vdW-DF-cx predicts that NiPtW(100) surface [I4mm, no. 107] (t_film = 5.4 Å) (remark: doubtful: it includes the strain energy of another functional's geometry) has a γ_surf of 3.10 J/m^2.
DFT-LDA gives a (110) film of GaN (about 8 Å thick, with Al for the outermost Ga) an ionization potential of 4.69 eV.
r²SCAN gives the (110) surface of In2SnBr2I2 [C2/m] (12.4 Å film) an ionization potential of 5.64 eV.
r²SCAN gives BrCl₅KNa₂Y [P1, no. 1] (remark: doubtful) a conduction-band effective mass of 4.84 mₑ.
HSE predicts that C₂PSV₄(11-20) surface [P-6m2, no. 187] (t_film = 7.6 Å) (remark: doubtful: it includes the strain energy of another functional's geometry) has a γ_surf of 2.17 J/m^2.
r²SCAN predicts that a neutral germanium monovacancy (V_{Ge}) (site 1 of 7) in CGe₇Si₅Sn₃ [Cm, no. 8] (48-atom supercell) has an average outward displacement of the defect's nearest neighbors of -0.528 angstrom and a greatest distance moved by any host atom of 2.109 angstrom.
r²SCAN predicts that substitutional indium on the cadmium site (In_{Cd}) (next to 3 S and 1 Te) in Cd₂MgSTe₂ [P3m1, no. 156] (substitution level 1/8) (remark: doubtful: the moment doesn't fit the electron count, so bands are partly filled on this k-mesh) has a total spin moment per cell of 0.556 μB and a largest local spin magnetic moment μ_spin of 0.135 μB.
r²SCAN predicts that a neutral sodium monovacancy (V_{Na}) in Cs₂F₆NaTl [Fm-3m, no. 225] (40-atom supercell) has a total spin moment per cell of 1 μB and a largest local spin magnetic moment μ_spin of 0.101 μB.
GGA-PBEsol gives a (10-10) slab of Mn₃Sn (approximately 9 Å thick) (remark: doubtful) a length of lattice vector a of 4.247 angstrom, a lattice parameter b of 5.366 angstrom, an average distance from each atom to its closest neighbor of 2.422 angstrom and a vertical distance between the top and bottom atoms of 8.103 angstrom.
GGA-PBEsol predicts that TaVWSi6 [Fmm2] has a volume per atom of 13.5 Å3/atom.
WC gives S substituting for O (site 1 of 4) in MgNiP2O7 [C2] (1 in 21) (remark: doubtful: it includes the strain energy of another functional's geometry) a substitutional energy of 3.89 eV.
HISS gives Ag₄Se₄Si(010) surface [Cm, no. 8] (t_film = 17.6 Å) an electron affinity (EA) of 5.31 eV.